Calculated properties

MgZnSn2As4 (#40) | SevenNet-0 (machine-learned potential) | transverse elastic wave velocity in the polycrystal: 1.724 km s⁻¹ | Debye temperature (elastic): 191.3 K
SrRh2SiGe (#107) | PBEsol | transverse elastic wave velocity in the polycrystal: 3.087 km s⁻¹ | Debye temperature (elastic): 388.4 K